Simulation summary

tetragonal bismuth niobate (space group I4₁/a, tetragonal) was studied in DFT-LDA (remark: doubtful: it includes the strain energy of another functional's geometry), where its formation energy equals -2.47 eV/atom.
Within GGA-PBEsol, tetragonal hafnium niobium vanadium carbide HfNb₂VC₄ (space group P4/mmm, tetragonal) is found to have a formation energy of -0.63 eV/atom.
tetragonal zirconium gold germanide Zr₄AuGe (space group I422, tetragonal) was studied in r²SCAN+SOC, where its formation energy equals -0.60 eV/atom.
Within optB88-vdW, monoclinic Al₄In₂AsPSb₄ (space group Cm, monoclinic) (remark: doubtful: it includes the strain energy of another functional's geometry) is found to have a formation energy of -0.21 eV/atom.
Within GGA-PBEsol, ilmenite-type zinc metastannate is found to have a formation energy of -1.58 eV/atom.
Within HSE, CdGePAs (space group I212121) (remark: doubtful: it includes the strain energy of another functional's geometry) is found to have a formation energy of -0.15 eV/atom.
Within r²SCAN, trigonal ordered Cd₀.₂₅Hg₀.₂₅Zn₀.₅Se (space group P3m1, trigonal) is found to have a formation energy of -0.64 eV/atom.
Within RPA@PBEsol, cubic TaNi₂Sn intermetallic (space group Fm3̄m, cubic) (remark: doubtful: it includes the strain energy of another functional's geometry) is found to have a formation energy of -0.22 eV/atom.
Within GGA-PBEsol, orthorhombic In₄Ga₂P₃Bi₃ (space group Pmm2, orthorhombic) is found to have a formation energy of -0.02 eV/atom.
Within GGA-PBEsol, monoclinic ordered La₂Se₁.₅S₀.₅Po (space group Cm, monoclinic) is found to have a formation energy of -1.81 eV/atom.
orthorhombic GeC₃ (space group Imm2, orthorhombic) was studied in DFT-LDA (remark: doubtful: it includes the strain energy of another functional's geometry), where its formation energy equals 0.68 eV/atom.
orthorhombic calcium lead selenide Ca₃PbSe₄ (space group Pmmm, orthorhombic) was studied in r²SCAN+SOC, where its formation energy equals -1.87 eV/atom.
Within mBEEF, trigonal yttrium zirconium nitride Y₂ZrN₃ (space group P3̄m1, trigonal) is found to have a formation energy of -1.92 eV/atom.
rhombohedral beryllium cadmium zinc sulfide BeCd₂Zn₅S₈ (space group R3m, rhombohedral) was studied in MACE-MPA-0 (machine-learned potential), where its formation energy equals -0.75 eV/atom.
rhombohedral ordered Sn₀.₁₂₅Ge₀.₁₂₅Si₀.₇₅ (space group R3m, rhombohedral) was studied in GGA-PBEsol, where its formation energy equals 0.07 eV/atom.
trigonal TaW₂Si₂C₅ (space group P3m1, trigonal) was studied in HSE, where its formation energy equals 0.29 eV/atom.